Compound  Case  Functional  Remark  Result
gaseous SiH3OO  name: silylperoxyl radical  binary-encounter-Bethe (BEB) theory on Hartree-Fock orbitals with an ωB97M-V threshold  not checked against measurements  kiz (Maxwellian, Te = 2 eV) 5.9e-17 m³/s; kiz (Maxwellian, Te = 3 eV) 6.6e-16 m³/s; kiz (Maxwellian, Te = 5 eV) 5.6e-15 m³/s; kiz (Maxwellian, Te = 10 eV) 3.6e-14 m³/s
gas-phase dissociative ionization e⁻ + tBuNHNH2 → CH3C(CH2)(CH3)NHNH2⁺ (rearranged) + H + 2 e⁻  parent molecule: tert-butylhydrazine  PBE0-D3(BJ)//ωB97X-D3(BJ)  -  thermochemical reaction threshold ΔE(0 K) 8.81 eV